DFT results

Calculations on single-atom Fe on a free-standing graphene monolayer with a C divacancy with rev-vdW-DF2 on r²SCAN+rVV10 geometries (remark: the same calculation in r2SCAN+rVV10 missed its lab check; may not be converged) yield an energy relative to the free atom (at the transition state for passing through) of -5.37 eV and an energy relative to an adatom on the pristine sheet (at the transition state for passing through) of -4.82 eV.

With r²SCAN+rVV10, we obtain for one Mo atom on free-standing monolayer h-BN with a four-atom hole (one N and its three neighbours) whose 6 rim atoms each carry one H (remark: this method missed its lab check) an energy relative to the free atom (at the transition state for passing through) of 1.58 eV, an energy relative to bulk Mo (at the transition state for passing through) of 7.57 eV and an energy relative to an adatom on the pristine sheet (at the transition state for passing through) of 1.83 eV.

Calculations on one Hf adatom on free-standing graphene with a H-saturated four-atom hole (one C and its three neighbours removed), one H per each of 6 edge atoms with r²SCAN+rVV10 (remark: this method missed its lab check) yield an energy relative to the free atom (at the transition state for passing through) of -3.24 eV, an energy relative to bulk Hf (at the transition state for passing through) of 3.45 eV and an energy relative to an adatom on the pristine sheet (at the transition state for passing through) of -1.60 eV.

With rev-vdW-DF2, we obtain for one Sc atom on free-standing monolayer 1H-NbS2 with one S vacancy in the upper face (remark: the same calculation in r2SCAN+rVV10 missed its lab check) an energy relative to the free atom (at the transition state for passing through) of -3.65 eV, an energy relative to bulk Sc (at the transition state for passing through) of 0.46 eV and an energy relative to an adatom on the pristine sheet (at the transition state for passing through) of 3.24 eV.

With r²SCAN+rVV10, we obtain for one Cr atom on free-standing monolayer 1T-SnS2 with one S vacancy in the upper face (remark: this method missed its lab check) an energy relative to the free atom (at the transition state for passing through) of -2.00 eV, an energy relative to bulk Cr (at the transition state for passing through) of 1.75 eV and an energy relative to an adatom on the pristine sheet (at the transition state for passing through) of 1.20 eV.

With HSE06+rVV10 on r²SCAN+rVV10 geometries, we obtain for one Rh atom on a perfect GaS monolayer without a substrate (remark: the same calculation in r2SCAN+rVV10 missed its lab check; may not be converged) an energy relative to the free atom (at the transition state for passing through) of -1.82 eV.

Calculations on single Mg atom on free-standing ML 1T-SnS2 with a top-bottom S vacancy pair at the shortest possible separation with rev-vdW-DF2 on r²SCAN+rVV10 geometries (remark: the same calculation in r2SCAN+rVV10 missed its lab check; may not be converged) yield an energy relative to the free atom (at the transition state for passing through) of -1.03 eV and an energy relative to an adatom on the pristine sheet (at the transition state for passing through) of 1.11 eV.

Calculations on a single Si atom interacting with a free-standing graphene sheet with one C vacancy with HSE06-D3(BJ) on r²SCAN+rVV10 geometries (remark: r2SCAN+rVV10 missed the one such barrier measured; partly strain, at r2SCAN+rVV10's lattice constant) yield an energy relative to the free atom (at the transition state for passing through) of -8.38 eV.